formula  system  theory  remark  result
amorphous HfO2 on monolayer MoS2  S atom (bonded to 3 Mo at 2.35 to 2.37 Å; 3.1 Å from the defect's centre; 1.5 Å into the monolayer MoS2 from the other interface) at an S vacancy (charge -1; spin moment 1 μB; 1.5 Å into the monolayer MoS2 from the interface) in a stack  r²SCAN ΔSCF on HSE06+D3(BJ) geometries  atoms' shifts narrowly missed their lab check; one small model of the interface; the mean of any spin-split line  ΔBE (S 2p, same atom, with defect minus without) -0.47 eV
diamond-cubic germanium  defect pair of substitutional Ga and substitutional S (GaGe–SGe), at the measured lattice, charge +1, atom: S with 3 Ge at 2.48 to 2.49 Å and 1 Ga at 2.60 Å, part of the defect  HSE06 ΔSCF on r²SCAN geometries  such values missed their lab check, which had only other elements; one k-point can split like atoms by about 0.3 eV  S 2p BE shift referenced to the sulfur-on-germanium defect with charge 0 0.86 eV
monoclinic hafnium(IV) oxide  defect pair of S incorporated on the O sublattice and a Cu interstitial defect (S_{O}–Cu_{i}), charge +1, on the O site with 3 Hf at 2.04 to 2.14 Å, atom: S with 1 Cu at 2.20 Å, 5 Hf at 2.41 to 3.16 Å and 5 O at 2.66 to 2.85 Å, part of the defect  HSE06 ΔSCF on r²SCAN geometries  such values missed their lab check, which had only other elements  S 2p BE shift referenced to the sulfur-on-oxygen defect with charge 0 0.78 eV
zincblende boron nitride  defect pair of S incorporated on the N sublattice and a H interstitial defect (S_{N}–H_{i}), charge 0, atom: S with 4 B at 1.77 to 2.00 Å, part of the defect  r²SCAN ΔSCF  such values missed their lab check, which had only other elements  S 2p BE shift referenced to the sulfur-on-nitrogen defect with charge +1 -1.67 eV; initial-state contribution to the S 2p core-level shift relative to substitutional S on the N site in charge state +1 -1.63 eV; final-state contribution to the S 2p core-level shift relative to S on the N site in charge state +1 -0.04 eV